First-principles data

Calculations on lithium iodide (No. 186) with the relaxation of a second structure type (r2SCAN) yield a calculated functional's gap in the rock-salt form of 5.00 eV.

Calculations on MgTe (F-43m) with the relaxation of a second structure type (r2SCAN+rVV10) yield a calculated functional's gap in the rock-salt form of 0.98 eV.